Compound; Space group; System; Theory; Remark; Isotropic ²⁷Al hyperfine coupling a [MHz]; Axial ²⁷Al hyperfine coupling b (A∥ = a + 2b) [MHz]
wurtzite aluminum nitride; P6₃mc; substitutional C on the Al site, charge -2, spin 1/2, about Cs symmetry, nucleus: Al with 4 N at 1.83 to 1.91 Å, 4.39 Å from the atom with the most spin; DD-PBE0 on HSE06 geometries; "this charge is never the stable one; the isotropic part lacks core polarization"; 7.47; 0.71
theta-aluminium oxide; C2/m; Al-site vacancy, charge -2, spin 1/2, on the Al site with 4 O at a mean 1.77 Å, about Cs symmetry, nucleus: Al with 6 O at 1.80 to 2.09 Å, part of the defect, 6.34 Å from the atom with the most spin; PBEsol on HSE06 geometries; the isotropic part lacks core polarization; -1.24; 0.07